Relaxed structures from a DFT study of the etch step *Ga + *NH + HF(g) + NH3(g) → *Ga-F + *NH-H + NH3(g) (HF splitting its H-F bond over Ga and NH, with NH3 as the proton's relay) on GaN(10-10), with one OH on each top Ga and one H on each top N

They can include metastable forms, forms that only their symmetry keeps from distorting, and reference structures, such as a clean host or a free molecule. Many lattices were held, and may come from another functional. Learned potentials proposed many of the starting structures, and made any amorphous part.

A slab (1 F, 48 Ga, 28 H, 49 N and 12 O atoms), relaxed in r2SCAN+rVV10 with the first 66 atoms held:
138
Lattice="10.8451 0 0 -4.9375 9.0948 0 0 0 27.5" pbc="T T F"
H 3.904 1.335 6
H 6.695 2.85 6.001
H -1.358 4.366 6.001
H 1.434 5.881 6
H 4.227 7.397 6
H -3.826 8.913 6
O 1.875 0.175 6.474
O 4.667 1.692 6.474
O 7.458 3.207 6.474
O -0.595 4.723 6.474
O 2.197 6.238 6.474
O 4.99 7.754 6.474
H 8.355 1.286 7.27
H 0.302 2.801 7.27
H 3.094 4.317 7.27
H 5.886 5.833 7.27
H -2.167 7.349 7.27
H 0.626 8.865 7.27
Ga 1.416 0.73 8.147
Ga 4.208 2.245 8.147
Ga 7 3.761 8.147
Ga -1.053 5.277 8.147
Ga 1.739 6.793 8.147
Ga 4.531 8.308 8.147
N 8.535 0.926 8.213
N 0.482 2.442 8.213
N 3.275 3.957 8.213
N 6.067 5.473 8.213
N -1.986 6.989 8.213
N 0.806 8.505 8.213
Ga 6.812 0.773 9.089
N 3.098 0.956 9.089
Ga -1.241 2.288 9.089
N 5.89 2.471 9.089
Ga 1.551 3.804 9.089
N -2.163 3.987 9.089
Ga 4.343 5.32 9.089
N 0.629 5.503 9.089
Ga -3.71 6.836 9.089
N 3.421 7.019 9.089
Ga -0.918 8.352 9.089
N -4.632 8.535 9.089
Ga 0.002 0.001 10.917
N 7.124 0.199 10.915
Ga 2.794 1.516 10.917
N -0.929 1.715 10.915
Ga 5.586 3.032 10.918
N 1.863 3.231 10.915
Ga -2.467 4.548 10.918
N 4.656 4.747 10.915
Ga 0.325 6.064 10.917
N -3.397 6.262 10.915
Ga 3.117 7.58 10.917
N -0.605 7.778 10.915
Ga 5.424 0.001 11.837
N 1.702 0.199 11.839
Ga 8.216 1.518 11.838
N 4.494 1.715 11.839
Ga 0.163 3.033 11.837
N 7.285 3.231 11.841
Ga 2.955 4.549 11.837
N -0.767 4.746 11.839
Ga 5.747 6.064 11.838
N 2.025 6.262 11.839
Ga -2.306 7.58 11.837
N 4.817 7.778 11.839
Ga 1.398 0.752 13.675
N 8.526 0.955 13.668
Ga 4.188 2.28 13.67
N 0.466 2.469 13.669
Ga 6.983 3.793 13.674
N 3.26 3.993 13.668
Ga -1.074 5.307 13.673
N 6.058 5.508 13.676
Ga 1.715 6.828 13.672
N -2.008 7.017 13.678
Ga 4.519 8.333 13.675
N 0.777 8.535 13.678
Ga 6.82 0.763 14.576
N 3.101 0.957 14.59
Ga -1.231 2.272 14.594
N 5.889 2.475 14.594
Ga 1.556 3.798 14.581
N -2.16 3.984 14.603
Ga 4.357 5.311 14.599
N 0.621 5.512 14.602
Ga -3.696 6.812 14.628
N 3.417 7.02 14.588
Ga -0.925 8.329 14.617
N -4.628 8.528 14.607
Ga 10.843 0.001 16.434
N 7.13 0.197 16.401
Ga 2.789 1.549 16.404
N -0.926 1.705 16.432
Ga 5.576 3.079 16.414
N 1.86 3.238 16.401
Ga -2.473 4.557 16.429
N 4.663 4.773 16.424
Ga 0.298 6.09 16.427
Ga 3.11 7.584 16.412
N -3.384 6.246 16.469
N -0.651 7.778 16.47
Ga 5.436 0.001 17.303
N 1.728 0.22 17.301
Ga 8.224 1.484 17.348
N 4.512 1.707 17.288
N 7.304 3.192 17.297
Ga 2.976 4.516 17.346
N -0.747 4.707 17.31
N 2.032 6.232 17.293
N 4.81 7.746 17.304
Ga 0.191 2.995 17.354
Ga 5.786 6.058 17.49
Ga -2.38 7.565 17.511
H 1.482 0.593 18.226
H 4.308 2.041 18.236
H 7.063 3.528 18.237
H 1.863 6.57 18.245
H 4.621 8.12 18.24
H -0.898 5.016 18.273
F -3.828 7.242 18.9
O 3.096 3.824 19.041
O 5.675 4.995 19.022
O 0.857 8.51 19.024
O 8.404 0.811 19.054
O 0.458 2.373 19.061
O -1.317 7.174 19.159
H -0.424 7.63 19.248
H 1.244 2.816 19.422
H 3.921 4.182 19.413
H 1.65 8.922 19.403
H 9.137 1.24 19.516
H 6.145 5.481 19.708
H -1.824 7.399 20.023
H -3.55 7.976 20.829
N -2.664 7.909 21.325
H -2.432 8.822 21.698
H -2.782 7.274 22.106

A slab (1 F, 48 Ga, 28 H, 49 N and 12 O atoms), relaxed in r2SCAN+rVV10 with the first 66 atoms held:
138
Lattice="10.8451 0 0 -4.9375 9.0948 0 0 0 27.5" pbc="T T F"
H 3.904 1.335 6
H 6.695 2.85 6.001
H -1.358 4.366 6.001
H 1.434 5.881 6
H 4.227 7.397 6
H -3.826 8.913 6
O 1.875 0.175 6.474
O 4.667 1.692 6.474
O 7.458 3.207 6.474
O -0.595 4.723 6.474
O 2.197 6.238 6.474
O 4.99 7.754 6.474
H 8.355 1.286 7.27
H 0.302 2.801 7.27
H 3.094 4.317 7.27
H 5.886 5.833 7.27
H -2.167 7.349 7.27
H 0.626 8.865 7.27
Ga 1.416 0.73 8.147
Ga 4.208 2.245 8.147
Ga 7 3.761 8.147
Ga -1.053 5.277 8.147
Ga 1.739 6.793 8.147
Ga 4.531 8.308 8.147
N 8.535 0.926 8.213
N 0.482 2.442 8.213
N 3.275 3.957 8.213
N 6.067 5.473 8.213
N -1.986 6.989 8.213
N 0.806 8.505 8.213
Ga 6.812 0.773 9.089
N 3.098 0.956 9.089
Ga -1.241 2.288 9.089
N 5.89 2.471 9.089
Ga 1.551 3.804 9.089
N -2.163 3.987 9.089
Ga 4.343 5.32 9.089
N 0.629 5.503 9.089
Ga -3.71 6.836 9.089
N 3.421 7.019 9.089
Ga -0.918 8.352 9.089
N -4.632 8.535 9.089
Ga 0.002 0.001 10.917
N 7.124 0.199 10.915
Ga 2.794 1.516 10.917
N -0.929 1.715 10.915
Ga 5.586 3.032 10.918
N 1.863 3.231 10.915
Ga -2.467 4.548 10.918
N 4.656 4.747 10.915
Ga 0.325 6.064 10.917
N -3.397 6.262 10.915
Ga 3.117 7.58 10.917
N -0.605 7.778 10.915
Ga 5.424 0.001 11.837
N 1.702 0.199 11.839
Ga 8.216 1.518 11.838
N 4.494 1.715 11.839
Ga 0.163 3.033 11.837
N 7.285 3.231 11.841
Ga 2.955 4.549 11.837
N -0.767 4.746 11.839
Ga 5.747 6.064 11.838
N 2.025 6.262 11.839
Ga -2.306 7.58 11.837
N 4.817 7.778 11.839
Ga 1.399 0.754 13.675
N 8.523 0.954 13.673
Ga 4.182 2.277 13.664
N 0.471 2.471 13.669
Ga 6.985 3.794 13.672
N 3.262 3.996 13.672
Ga -1.071 5.308 13.672
N 6.057 5.509 13.676
Ga 1.714 6.828 13.676
N -2.005 7.019 13.675
Ga 4.52 8.335 13.676
N 0.781 8.537 13.684
Ga 6.822 0.756 14.589
N 3.099 0.96 14.59
Ga -1.228 2.278 14.589
N 5.887 2.466 14.574
Ga 1.555 3.802 14.587
N -2.162 3.984 14.588
Ga 4.356 5.317 14.596
N 0.626 5.514 14.596
Ga -3.691 6.815 14.622
N 3.418 7.027 14.6
Ga -0.926 8.329 14.624
N -4.628 8.529 14.607
Ga 0.013 0.011 16.434
N 7.134 0.199 16.446
Ga 2.787 1.554 16.404
N -0.917 1.711 16.427
Ga 5.563 3.069 16.375
N 1.865 3.245 16.415
Ga -2.413 4.575 16.428
N 4.664 4.771 16.429
Ga 0.268 6.05 16.438
Ga 3.108 7.58 16.427
N -3.38 6.249 16.456
N -0.656 7.775 16.467
N 7.284 3.206 17.239
N 1.741 0.224 17.295
Ga 8.235 1.518 17.327
N 4.518 1.708 17.286
Ga 0.164 3.07 17.349
N 2.026 6.233 17.296
N 4.825 7.741 17.315
Ga 0.477 9.08 17.318
Ga 2.972 4.526 17.35
N -0.771 4.739 17.389
Ga 5.805 6.037 17.437
Ga -2.395 7.549 17.533
H 1.492 0.572 18.227
H 4.303 2.064 18.225
H 7.002 3.539 18.161
H 1.847 6.564 18.248
H 4.692 8.059 18.278
H -0.937 5.899 18.514
F -3.767 7.382 18.938
O 3.176 3.84 19.043
O -1.275 6.733 19.033
O 0.725 8.426 19.043
O 0.383 2.367 19.058
H -1.596 4.248 19.112
O 5.907 5.104 19.079
O 8.537 1.283 19.162
H -0.491 7.318 19.229
H 9.498 1.25 19.317
H 3.975 4.228 19.433
H 1.195 2.718 19.453
H 6.206 5.837 19.642
H 1.339 8.921 19.596
H 8.511 2.856 19.735
H 7.708 4.393 19.781
N 8.617 3.91 19.877
H -1.803 4.122 20.774

A slab (1 F, 48 Ga, 28 H, 49 N and 12 O atoms), relaxed in r2SCAN+rVV10 with the first 66 atoms held:
138
Lattice="10.8451 0 0 -4.9375 9.0948 0 0 0 27.5" pbc="T T F"
H 3.904 1.335 6
H 6.695 2.85 6.001
H -1.358 4.366 6.001
H 1.434 5.881 6
H 4.227 7.397 6
H -3.826 8.913 6
O 1.875 0.175 6.474
O 4.667 1.692 6.474
O 7.458 3.207 6.474
O -0.595 4.723 6.474
O 2.197 6.238 6.474
O 4.99 7.754 6.474
H 8.355 1.286 7.27
H 0.302 2.801 7.27
H 3.094 4.317 7.27
H 5.886 5.833 7.27
H -2.167 7.349 7.27
H 0.626 8.865 7.27
Ga 1.416 0.73 8.147
Ga 4.208 2.245 8.147
Ga 7 3.761 8.147
Ga -1.053 5.277 8.147
Ga 1.739 6.793 8.147
Ga 4.531 8.308 8.147
N 8.535 0.926 8.213
N 0.482 2.442 8.213
N 3.275 3.957 8.213
N 6.067 5.473 8.213
N -1.986 6.989 8.213
N 0.806 8.505 8.213
Ga 6.812 0.773 9.089
N 3.098 0.956 9.089
Ga -1.241 2.288 9.089
N 5.89 2.471 9.089
Ga 1.551 3.804 9.089
N -2.163 3.987 9.089
Ga 4.343 5.32 9.089
N 0.629 5.503 9.089
Ga -3.71 6.836 9.089
N 3.421 7.019 9.089
Ga -0.918 8.352 9.089
N -4.632 8.535 9.089
Ga 0.002 0.001 10.917
N 7.124 0.199 10.915
Ga 2.794 1.516 10.917
N -0.929 1.715 10.915
Ga 5.586 3.032 10.918
N 1.863 3.231 10.915
Ga -2.467 4.548 10.918
N 4.656 4.747 10.915
Ga 0.325 6.064 10.917
N -3.397 6.262 10.915
Ga 3.117 7.58 10.917
N -0.605 7.778 10.915
Ga 5.424 0.001 11.837
N 1.702 0.199 11.839
Ga 8.216 1.518 11.838
N 4.494 1.715 11.839
Ga 0.163 3.033 11.837
N 7.285 3.231 11.841
Ga 2.955 4.549 11.837
N -0.767 4.746 11.839
Ga 5.747 6.064 11.838
N 2.025 6.262 11.839
Ga -2.306 7.58 11.837
N 4.817 7.778 11.839
Ga 1.398 0.754 13.676
N 8.525 0.954 13.668
Ga 4.186 2.281 13.671
N 0.468 2.471 13.67
Ga 6.98 3.792 13.671
N 3.261 3.995 13.672
Ga -1.073 5.309 13.671
N 6.057 5.508 13.675
Ga 1.718 6.829 13.671
N -2.007 7.02 13.677
Ga 4.52 8.333 13.676
N 0.779 8.537 13.678
Ga 6.821 0.763 14.58
N 3.098 0.961 14.597
Ga -1.23 2.271 14.591
N 5.888 2.475 14.594
Ga 1.557 3.798 14.584
N -2.161 3.981 14.591
Ga 4.359 5.313 14.606
N 0.625 5.514 14.596
Ga -3.697 6.815 14.623
N 3.419 7.021 14.591
Ga -0.926 8.334 14.616
N -4.628 8.532 14.611
Ga 0 -0.001 16.442
N 7.133 0.199 16.405
Ga 2.793 1.546 16.416
N -0.923 1.706 16.432
Ga 5.574 3.079 16.413
N 1.863 3.235 16.409
Ga 8.366 4.561 16.408
N 4.668 4.776 16.434
Ga 0.3 6.107 16.415
Ga 3.115 7.586 16.417
N -3.385 6.247 16.454
N -0.654 7.79 16.466
N 1.727 0.221 17.32
Ga 8.228 1.489 17.349
N 4.519 1.705 17.297
Ga 0.185 3.011 17.339
N 7.306 3.198 17.29
N -0.75 4.719 17.262
N 2.03 6.234 17.291
N 4.814 7.745 17.315
Ga 0.503 9.091 17.312
Ga 2.977 4.522 17.35
Ga 5.804 6.059 17.508
Ga -2.381 7.556 17.518
H 4.312 2.045 18.242
H 7.055 3.532 18.227
H -0.892 5.003 18.231
H 1.856 6.58 18.24
H 1.5 0.546 18.265
H 4.625 8.119 18.251
F -3.801 7.188 18.874
O 3.078 3.811 19.038
O 5.694 4.986 19.046
O 0.874 8.468 19.018
O 8.404 0.846 19.065
O 0.31 2.576 19.125
O -1.31 7.187 19.154
H -0.403 7.59 19.309
H 3.897 4.16 19.432
H 1.628 8.917 19.431
H 9.164 1.242 19.512
H 1.17 2.884 19.457
H 6.05 5.552 19.742
H -1.485 6.35 19.689
H -1.111 4.005 20.127
H 8.156 4.471 20.082
N -1.754 4.771 20.352
H -1.764 4.859 21.363

A slab (1 F, 48 Ga, 28 H, 49 N and 12 O atoms), relaxed in r2SCAN+rVV10 with the first 66 atoms held:
138
Lattice="10.8451 0 0 -4.9375 9.0948 0 0 0 27.5" pbc="T T F"
H 3.904 1.335 6
H 6.695 2.85 6.001
H -1.358 4.366 6.001
H 1.434 5.881 6
H 4.227 7.397 6
H -3.826 8.913 6
O 1.875 0.175 6.474
O 4.667 1.692 6.474
O 7.458 3.207 6.474
O -0.595 4.723 6.474
O 2.197 6.238 6.474
O 4.99 7.754 6.474
H 8.355 1.286 7.27
H 0.302 2.801 7.27
H 3.094 4.317 7.27
H 5.886 5.833 7.27
H -2.167 7.349 7.27
H 0.626 8.865 7.27
Ga 1.416 0.73 8.147
Ga 4.208 2.245 8.147
Ga 7 3.761 8.147
Ga -1.053 5.277 8.147
Ga 1.739 6.793 8.147
Ga 4.531 8.308 8.147
N 8.535 0.926 8.213
N 0.482 2.442 8.213
N 3.275 3.957 8.213
N 6.067 5.473 8.213
N -1.986 6.989 8.213
N 0.806 8.505 8.213
Ga 6.812 0.773 9.089
N 3.098 0.956 9.089
Ga -1.241 2.288 9.089
N 5.89 2.471 9.089
Ga 1.551 3.804 9.089
N -2.163 3.987 9.089
Ga 4.343 5.32 9.089
N 0.629 5.503 9.089
Ga -3.71 6.836 9.089
N 3.421 7.019 9.089
Ga -0.918 8.352 9.089
N -4.632 8.535 9.089
Ga 0.002 0.001 10.917
N 7.124 0.199 10.915
Ga 2.794 1.516 10.917
N -0.929 1.715 10.915
Ga 5.586 3.032 10.918
N 1.863 3.231 10.915
Ga -2.467 4.548 10.918
N 4.656 4.747 10.915
Ga 0.325 6.064 10.917
N -3.397 6.262 10.915
Ga 3.117 7.58 10.917
N -0.605 7.778 10.915
Ga 5.424 0.001 11.837
N 1.702 0.199 11.839
Ga 8.216 1.518 11.838
N 4.494 1.715 11.839
Ga 0.163 3.033 11.837
N 7.285 3.231 11.841
Ga 2.955 4.549 11.837
N -0.767 4.746 11.839
Ga 5.747 6.064 11.838
N 2.025 6.262 11.839
Ga -2.306 7.58 11.837
N 4.817 7.778 11.839
Ga 1.402 0.763 13.674
N 8.519 0.957 13.667
Ga 4.187 2.277 13.679
N 0.474 2.478 13.674
Ga 6.979 3.79 13.674
N 3.253 3.988 13.68
Ga -1.068 5.306 13.676
N 6.049 5.503 13.665
Ga 1.715 6.822 13.673
N -1.996 7.023 13.672
Ga 4.512 8.339 13.672
N 0.788 8.538 13.675
Ga 6.82 0.764 14.593
N 3.097 0.962 14.611
Ga -1.232 2.279 14.586
N 5.888 2.476 14.605
Ga 1.558 3.787 14.622
N -2.166 3.988 14.594
Ga 4.351 5.307 14.592
N 0.63 5.504 14.608
Ga -3.704 6.825 14.579
N 3.417 7.019 14.59
Ga -0.909 8.341 14.605
N -4.63 8.538 14.589
Ga 0 0.031 16.413
N 7.121 0.204 16.423
Ga 2.786 1.529 16.448
N -0.927 1.724 16.406
Ga 5.573 3.051 16.434
Ga -2.475 4.56 16.42
N 4.661 4.756 16.424
Ga 0.318 6.078 16.437
N 7.443 6.254 16.4
Ga 3.094 7.596 16.41
N -0.601 7.78 16.444
N 1.859 3.229 16.477
N 1.716 0.164 17.298
N 4.511 1.69 17.321
N 7.302 3.201 17.314
N -0.762 4.729 17.299
Ga 5.761 6.056 17.343
N 2.043 6.236 17.315
Ga -2.306 7.546 17.346
N 4.822 7.764 17.267
Ga 8.239 1.481 17.358
Ga 0.157 3.012 17.407
Ga 2.983 4.526 17.401
Ga 0.502 9.074 17.386
H 4.622 8.13 18.201
H 1.577 0.388 18.301
H 4.305 2.057 18.26
H 7.127 3.524 18.27
H -0.954 5.06 18.252
H 1.836 6.608 18.251
O -2.195 6.774 19.011
O 8.588 0.88 19.065
O 3.397 3.881 19.052
O 6.036 5.615 19.111
O 0.84 8.409 19.053
O 0.015 2.545 19.159
H 6.956 5.884 19.315
H 9.325 1.467 19.351
H 4.151 4.35 19.436
H 0.73 2.014 19.548
H 1.519 8.932 19.501
H -1.857 7.382 19.68
F 1.498 0.376 20.057
H 5.527 7.202 20.207
H 4.639 8.623 20.286
H -4.342 8.831 20.354
N 5.468 8.135 20.641
H 5.368 8.018 21.643

A slab (1 F, 48 Ga, 28 H, 49 N and 12 O atoms), relaxed in r2SCAN+rVV10 with the first 66 atoms held:
138
Lattice="10.8451 0 0 -4.9375 9.0948 0 0 0 27.5" pbc="T T F"
H 3.904 1.335 6
H 6.695 2.85 6.001
H -1.358 4.366 6.001
H 1.434 5.881 6
H 4.227 7.397 6
H -3.826 8.913 6
O 1.875 0.175 6.474
O 4.667 1.692 6.474
O 7.458 3.207 6.474
O -0.595 4.723 6.474
O 2.197 6.238 6.474
O 4.99 7.754 6.474
H 8.355 1.286 7.27
H 0.302 2.801 7.27
H 3.094 4.317 7.27
H 5.886 5.833 7.27
H -2.167 7.349 7.27
H 0.626 8.865 7.27
Ga 1.416 0.73 8.147
Ga 4.208 2.245 8.147
Ga 7 3.761 8.147
Ga -1.053 5.277 8.147
Ga 1.739 6.793 8.147
Ga 4.531 8.308 8.147
N 8.535 0.926 8.213
N 0.482 2.442 8.213
N 3.275 3.957 8.213
N 6.067 5.473 8.213
N -1.986 6.989 8.213
N 0.806 8.505 8.213
Ga 6.812 0.773 9.089
N 3.098 0.956 9.089
Ga -1.241 2.288 9.089
N 5.89 2.471 9.089
Ga 1.551 3.804 9.089
N -2.163 3.987 9.089
Ga 4.343 5.32 9.089
N 0.629 5.503 9.089
Ga -3.71 6.836 9.089
N 3.421 7.019 9.089
Ga -0.918 8.352 9.089
N -4.632 8.535 9.089
Ga 0.002 0.001 10.917
N 7.124 0.199 10.915
Ga 2.794 1.516 10.917
N -0.929 1.715 10.915
Ga 5.586 3.032 10.918
N 1.863 3.231 10.915
Ga -2.467 4.548 10.918
N 4.656 4.747 10.915
Ga 0.325 6.064 10.917
N -3.397 6.262 10.915
Ga 3.117 7.58 10.917
N -0.605 7.778 10.915
Ga 5.424 0.001 11.837
N 1.702 0.199 11.839
Ga 8.216 1.518 11.838
N 4.494 1.715 11.839
Ga 0.163 3.033 11.837
N 7.285 3.231 11.841
Ga 2.955 4.549 11.837
N -0.767 4.746 11.839
Ga 5.747 6.064 11.838
N 2.025 6.262 11.839
Ga -2.306 7.58 11.837
N 4.817 7.778 11.839
Ga 1.395 0.758 13.673
N 8.516 0.955 13.674
Ga 4.189 2.276 13.675
N 0.469 2.475 13.671
Ga 6.983 3.79 13.672
N 3.259 3.989 13.672
Ga -1.069 5.307 13.675
N 6.05 5.503 13.669
Ga 1.72 6.825 13.676
N -2.004 7.018 13.667
Ga 4.512 8.337 13.677
N 0.793 8.539 13.672
Ga 6.822 0.754 14.611
N 3.093 0.958 14.597
Ga -1.235 2.277 14.589
N 5.894 2.47 14.595
Ga 1.562 3.788 14.598
N -2.164 3.991 14.598
Ga 4.35 5.31 14.591
N 0.633 5.502 14.603
Ga 7.139 6.824 14.59
N 3.417 7.024 14.609
Ga -0.912 8.338 14.583
N -4.633 8.537 14.602
Ga -0.007 0.023 16.434
Ga 2.775 1.524 16.427
N -0.928 1.723 16.41
Ga 5.586 3.055 16.414
N 1.865 3.233 16.441
Ga 8.367 4.561 16.427
N 4.656 4.751 16.417
Ga 0.319 6.084 16.427
N 7.441 6.256 16.421
Ga 3.112 7.596 16.442
N -0.608 7.775 16.401
N 7.118 0.196 16.46
N 1.716 0.166 17.31
N 4.509 1.696 17.278
N 7.302 3.2 17.31
N -0.758 4.733 17.305
N 2.042 6.228 17.328
N 4.836 7.755 17.316
Ga 8.245 1.487 17.398
Ga 0.164 3.013 17.358
Ga 2.981 4.511 17.377
Ga 5.756 6.043 17.361
Ga -2.292 7.551 17.351
Ga 0.48 9.065 17.375
H 4.318 2.071 18.211
H 1.545 0.445 18.288
H 7.096 3.553 18.251
H -0.948 5.063 18.258
H 1.861 6.574 18.277
H 4.633 8.127 18.255
O 8.63 0.84 19.048
O 5.903 5.301 19.037
O -1.903 6.919 19.026
O 0.303 2.36 19.054
O 3.361 3.876 19.069
O 0.583 8.489 19.11
H -0.158 7.868 19.247
H 9.412 1.295 19.402
H 4.13 4.385 19.387
H 0.985 2.773 19.595
H 6.522 5.775 19.605
H -2.3 7.545 19.669
H 4.665 0.822 20.24
H 3.747 2.239 20.241
F -2.979 8.997 20.266
H 2.824 0.577 20.5
N 3.878 1.321 20.679
H 4.091 1.461 21.661

A slab (1 F, 48 Ga, 28 H, 49 N and 12 O atoms), relaxed in r2SCAN+rVV10 with the first 66 atoms held:
138
Lattice="10.8451 0 0 -4.9375 9.0948 0 0 0 27.5" pbc="T T F"
H 3.904 1.335 6
H 6.695 2.85 6.001
H -1.358 4.366 6.001
H 1.434 5.881 6
H 4.227 7.397 6
H -3.826 8.913 6
O 1.875 0.175 6.474
O 4.667 1.692 6.474
O 7.458 3.207 6.474
O -0.595 4.723 6.474
O 2.197 6.238 6.474
O 4.99 7.754 6.474
H 8.355 1.286 7.27
H 0.302 2.801 7.27
H 3.094 4.317 7.27
H 5.886 5.833 7.27
H -2.167 7.349 7.27
H 0.626 8.865 7.27
Ga 1.416 0.73 8.147
Ga 4.208 2.245 8.147
Ga 7 3.761 8.147
Ga -1.053 5.277 8.147
Ga 1.739 6.793 8.147
Ga 4.531 8.308 8.147
N 8.535 0.926 8.213
N 0.482 2.442 8.213
N 3.275 3.957 8.213
N 6.067 5.473 8.213
N -1.986 6.989 8.213
N 0.806 8.505 8.213
Ga 6.812 0.773 9.089
N 3.098 0.956 9.089
Ga -1.241 2.288 9.089
N 5.89 2.471 9.089
Ga 1.551 3.804 9.089
N -2.163 3.987 9.089
Ga 4.343 5.32 9.089
N 0.629 5.503 9.089
Ga -3.71 6.836 9.089
N 3.421 7.019 9.089
Ga -0.918 8.352 9.089
N -4.632 8.535 9.089
Ga 0.002 0.001 10.917
N 7.124 0.199 10.915
Ga 2.794 1.516 10.917
N -0.929 1.715 10.915
Ga 5.586 3.032 10.918
N 1.863 3.231 10.915
Ga -2.467 4.548 10.918
N 4.656 4.747 10.915
Ga 0.325 6.064 10.917
N -3.397 6.262 10.915
Ga 3.117 7.58 10.917
N -0.605 7.778 10.915
Ga 5.424 0.001 11.837
N 1.702 0.199 11.839
Ga 8.216 1.518 11.838
N 4.494 1.715 11.839
Ga 0.163 3.033 11.837
N 7.285 3.231 11.841
Ga 2.955 4.549 11.837
N -0.767 4.746 11.839
Ga 5.747 6.064 11.838
N 2.025 6.262 11.839
Ga -2.306 7.58 11.837
N 4.817 7.778 11.839
Ga 1.397 0.757 13.671
N 8.53 0.962 13.678
Ga 4.195 2.28 13.668
N 0.458 2.469 13.679
Ga 6.99 3.791 13.68
N 3.259 3.988 13.662
Ga -1.073 5.302 13.679
N 6.063 5.508 13.676
Ga 1.719 6.824 13.674
N -2.006 7.015 13.676
Ga 4.514 8.335 13.673
N 0.792 8.535 13.666
Ga 6.824 0.758 14.588
N 3.106 0.954 14.577
Ga -1.234 2.275 14.628
N 5.896 2.471 14.593
Ga 1.558 3.792 14.583
N -2.161 3.992 14.628
Ga 4.353 5.307 14.58
N 0.626 5.504 14.603
Ga -3.697 6.821 14.621
N 3.418 7.018 14.591
Ga -0.905 8.331 14.589
N -4.631 8.535 14.595
Ga 10.825 0.016 16.417
N 7.126 0.202 16.41
Ga 2.795 1.547 16.389
Ga 5.586 3.042 16.42
N 1.867 3.24 16.403
N 4.665 4.735 16.392
Ga 0.326 6.069 16.434
Ga 3.111 7.601 16.42
N -0.602 7.766 16.419
N 9.909 1.721 16.487
Ga -2.468 4.559 16.464
N -3.383 6.264 16.479
N 1.712 0.194 17.247
N 4.51 1.679 17.288
N 7.291 3.21 17.328
Ga 2.989 4.52 17.342
N 2.052 6.23 17.303
N 4.83 7.755 17.267
Ga 8.209 1.479 17.425
Ga 0.212 2.994 17.403
N -0.737 4.711 17.352
Ga 5.733 6.038 17.361
Ga -2.281 7.59 17.381
Ga 0.509 9.062 17.352
H 1.545 0.586 18.176
H 4.302 2.031 18.23
H 7.101 3.515 18.289
H -0.909 5.041 18.306
H 1.866 6.576 18.252
H 4.713 7.976 18.279
O 3.216 3.814 19.018
O 0.706 8.377 19.038
O 0.749 2.408 19.072
O 5.731 5.423 19.082
O 8.117 1.013 19.173
O -1.976 7.34 19.177
H 1.541 2.928 19.316
H 3.97 4.271 19.431
H -1.063 7.625 19.378
H 8.734 0.332 19.501
H 1.421 8.863 19.483
H 5.526 6.174 19.666
F 4.83 8.022 19.956
H 1.037 0.9 20.141
H -3.094 8.473 20.138
H 6.004 8.562 20.35
N -3.853 9.049 20.563
H 1.237 0.037 21.562
